alpha-Na3PO4 (P-421c): theory against experiment

### Cohesive energy
| source | value | notes |
|---|---|---|
| DFT (r2SCAN) | 4.62 eV/atom | calculated |
| experiment | 3550.7 kJ/mol, or 4.6 eV per atom | enthalpy of atomisation at 298.15 K |

### Formation energy
| source | value | notes |
|---|---|---|
| DFT (r2SCAN) | -2.371 eV/atom | calculated |
| experiment | -457 kcal/mol, or -2.477 eV/atom | formation enthalpy, 291 K |
| experiment | -1917.4 kJ/mol, or -2.4841 eV/atom | formation enthalpy, 298 K |
| experiment | -1917 kJ/mol, or -2.484 eV/atom | formation enthalpy, tetragonal, 298 K |